| crystal | system | functional | remark | atoms-in-molecules (Bader) charge on the reacting hafnium in the activated complex [e] | atoms-in-molecules (Bader) charge on the reacting oxygen in the activated complex [e] | atoms-in-molecules (Bader) charge on the reacting silicon in the activated complex [e] |
|---|---|---|---|---|---|---|
| hydroxylated m-HfO$_{2}$($\bar{1}$11) with 2.3 terminal and 2.3 bridging OH per nm² | reaction O-H* + O-SiH3* → (O)2SiH2* + H2 (later ligand exchange; following O-H* + SiH3(NiPr2) → O-SiH3* + HNiPr2; the grafted Si is bonded to two O of the surface), 1.31 nm² supercell | r²SCAN+rVV10 | the saddle covers only a later part of the step; charges from the smooth valence density | 2.65 | -1.23 | 2.93 |